Calculated properties

BKS (force field) run on β-quartz silica finished: ΔE (vs. P21 phase) = -56.48 meV per atom
PET-OMAD-S+D3(BJ) (machine-learned potential) run on ScBi2SbS6 [R3m] finished: Voigt–Reuss–Hill shear modulus = 25.20 GPa, Young's modulus E in the Hill approximation = 63.94 GPa, elastic constant C11 = 90.62 GPa, elastic constant C12 = 31.21 GPa, elastic constant C13 = 28.65 GPa, elastic constant C33 = 63.46 GPa
DFT (r2SCAN) run on PbIn2ZrO6 [R32] finished: electron effective mass m* = 0.86 m_0
PBE+U run on Na2CoGe2O6 [Fdd2] finished: theoretical k-mesh bandgap (can be wider than the actual bandgap, values under 0.1 eV given as 0) = 1.99 eV
vdW-DF2 run on tungsten diselenide (WSe2), isolated sheet (remark: without LO-TO splitting) finished: top zone-centre optical mode = 269 cm-1
CHGNet 0.3.0 (machine-learned potential) run on ordered SnS0.5Te0.5 [P4/mmm] finished: lowest zone-center optical phonon frequency (negative if imaginary) = -99.46 cm-1
r²SCAN0 run on HfGeSi2O8 [I-4m2], at the lattice parameters of HfSnSi2O8 finished: theoretical direct band gap = 3.388 eV
GLLB-SC run on Mg3S2Se [P-3m1], biaxially strained by +1% in the (11-20) plane finished: theoretical E_gap = 4.08 eV
DFT (r2SCAN) run on AlBN2 [P-4m2], biaxially strained by -2% in the (100) plane finished: atomic volume = 7.8 Å³/atom
PET-OMAD-S (machine-learned potential) run on rock-salt niobium carbide (remark: without LO-TO splitting) finished: top zone-centre optical mode = 517 cm-1 [lab value: zone-centre TO phonon = 17 THz (zone-centre optical mode, TO and LO not distinguished)]
DFT-PBEsol run on barium sulfide (BaS) [P63/mmc], under uniaxial strain of +2.4% in the [1-100] direction finished: mean strain normal to the load axis = -0.669 %
HSE06@PBE run on ordered ZnS0.5Se0.5 [P3m1], under uniaxial strain of +0.5% in the [0001] direction finished: theoretical E_gap = 2.46 eV